Calculated properties

Br5ClRb2W [Fmm2, no. 42] / r2SCAN+U+rVV10 / Bader volume averaged over Rb sites 28.3 Å^3 / Bader volume averaged over W sites 14.0 Å^3 / Bader volume averaged over Br sites 35.8 Å^3 / Bader volume averaged over Cl sites 31.5 Å^3
TiFeGe [P-62m, no. 189] / DFT-r2SCAN / Bader volume averaged over Ti sites 10.3 Å^3 / Bader volume averaged over Fe sites 13.6 Å^3 / Bader volume averaged over Ge sites 18.3 Å^3
YIr$_{2}$P [I4$_{1}$/amd, no. 141] / DFT-r2SCAN / Bader volume averaged over Y sites 14.0 Å^3 / Bader volume averaged over Ir sites 20.7 Å^3 / Bader volume averaged over P sites 13.7 Å^3
Nb$_{6}$Ru$_{5}$Ir [Cm, no. 8] / DFT-r2SCAN / Bader volume averaged over Nb sites 13.2 Å^3 / Bader volume averaged over Ru sites 18.1 Å^3 / Bader volume averaged over Ir sites 20.5 Å^3
SrMg2(AsO4)2 [P-1] / DFT-r2SCAN / Bader volume averaged over Sr sites 17.4 Å^3 / Bader volume averaged over Mg sites 4.8 Å^3 / Bader volume averaged over As sites 7.6 Å^3 / Bader volume averaged over O sites 15.6 Å^3
Ag4GaAl3 [C2/m] / DFT-r2SCAN / Bader volume averaged over Ag sites 19.3 Å^3 / Bader volume averaged over Ga sites 16.9 Å^3 / Bader volume averaged over Al sites 12.8 Å^3
Fr$_{2}$ZnGe [Cmcm, no. 63] / DFT-r2SCAN / Bader volume averaged over Fr sites 45.7 Å^3 / Bader volume averaged over Zn sites 28.5 Å^3 / Bader volume averaged over Ge sites 43.5 Å^3
Mn2Au3 [C2/m] / DFT-r2SCAN / Bader volume averaged over Mn sites 11.5 Å^3 / Bader volume averaged over Au sites 19.8 Å^3
Sr$_{2}$CoHfO$_{6}$ [P4/mmm, no. 123] / r2SCAN+U / Bader volume averaged over Sr sites 16.2 Å^3 / Bader volume averaged over Co sites 7.1 Å^3 / Bader volume averaged over Hf sites 9.4 Å^3 / Bader volume averaged over O sites 13.0 Å^3
La$_{2}$Au$_{12}$Al$_{7}$ [P-6, no. 174] / DFT-r2SCAN / Bader volume averaged over La sites 21.5 Å^3 / Bader volume averaged over Au sites 24.9 Å^3 / Bader volume averaged over Al sites 7.4 Å^3
Sc$_{2}$Au$_{6}$Zn [P4$_{2}$/mnm, no. 136] / DFT-r2SCAN / Bader volume averaged over Sc sites 10.2 Å^3 / Bader volume averaged over Au sites 21.0 Å^3 / Bader volume averaged over Zn sites 12.2 Å^3
CsPaMoO$_{6}$ [Imma, no. 74] / DFT-r2SCAN / Bader volume averaged over Cs sites 39.8 Å^3 / Bader volume averaged over Pa sites 15.8 Å^3 / Bader volume averaged over Mo sites 8.4 Å^3 / Bader volume averaged over O sites 15.9 Å^3
K4N8U3Zn [R-3m, no. 166] / DFT-r2SCAN / Bader volume averaged over K sites 19.0 Å^3 / Bader volume averaged over Zn sites 12.5 Å^3 / Bader volume averaged over U sites 15.7 Å^3 / Bader volume averaged over N sites 15.6 Å^3
TiPdP [Pnma, no. 62] / DFT-r2SCAN / Bader volume averaged over Ti sites 10.2 Å^3 / Bader volume averaged over Pd sites 16.1 Å^3 / Bader volume averaged over P sites 16.8 Å^3
CaYSi4 [I-4m2] / DFT-r2SCAN / Bader volume averaged over Ca sites 13.6 Å^3 / Bader volume averaged over Y sites 16.4 Å^3 / Bader volume averaged over Si sites 22.5 Å^3
Co$_{2}$Ni$_{3}$Pt$_{3}$ [Immm, no. 71] / DFT-r2SCAN / Bader volume averaged over Co sites 10.2 Å^3 / Bader volume averaged over Ni sites 10.1 Å^3 / Bader volume averaged over Pt sites 16.6 Å^3
F6RuSr [P-1, no. 2] / DFT-r2SCAN / Bader volume averaged over Sr sites 16.6 Å^3 / Bader volume averaged over Ru sites 10.4 Å^3 / Bader volume averaged over F sites 12.6 Å^3
SrPdCr$_{2}$O$_{8}$ [P-3, no. 147] / DFT-r2SCAN / Bader volume averaged over Sr sites 17.3 Å^3 / Bader volume averaged over Pd sites 14.0 Å^3 / Bader volume averaged over Cr sites 7.3 Å^3 / Bader volume averaged over O sites 15.7 Å^3
MgMn2O4 [I41/a] / r2SCAN+U / Bader volume averaged over Mg sites 5.3 Å^3 / Bader volume averaged over Mn sites 7.8 Å^3 / Bader volume averaged over O sites 13.7 Å^3
Sc$_{6}$As$_{2}$TeS$_{3}$ [C2/m, no. 12] / DFT-r2SCAN / Bader volume averaged over Sc sites 11.2 Å^3 / Bader volume averaged over As sites 29.7 Å^3 / Bader volume averaged over Te sites 33.7 Å^3 / Bader volume averaged over S sites 26.1 Å^3
Sr3Cu4As4 [P-3m1] / DFT-r2SCAN / Bader volume averaged over Sr sites 18.8 Å^3 / Bader volume averaged over Cu sites 16.8 Å^3 / Bader volume averaged over As sites 28.4 Å^3
Rb$_{2}$VCl$_{4}$F [P4/mmm, no. 123] / r2SCAN+U+rVV10 / Bader volume averaged over Rb sites 25.9 Å^3 / Bader volume averaged over V sites 8.9 Å^3 / Bader volume averaged over Cl sites 31.2 Å^3 / Bader volume averaged over F sites 13.8 Å^3
TlSr$_{2}$RuO$_{6}$ [C2/m, no. 12] / DFT-r2SCAN / Bader volume averaged over Tl sites 14.8 Å^3 / Bader volume averaged over Sr sites 16.4 Å^3 / Bader volume averaged over Ru sites 9.7 Å^3 / Bader volume averaged over O sites 13.2 Å^3
Y$_{4}$Ir$_{2}$Ag [R-3m, no. 166] / DFT-r2SCAN / Bader volume averaged over Y sites 16.5 Å^3 / Bader volume averaged over Ir sites 36.9 Å^3 / Bader volume averaged over Ag sites 23.7 Å^3